With optB88-vdW, we obtain for Ni3Ge4 (space group R-3m) a density of states within about 0.2 eV of the Fermi energy of 0.365 states/eV per atom.

Calculations on A15 Mo$_{3}$Si (-4.5% [001] uniaxial strain) with LDA (remark: doubtful) yield a density of states within about 0.2 eV of the Fermi energy of 0.497 states/eV per atom.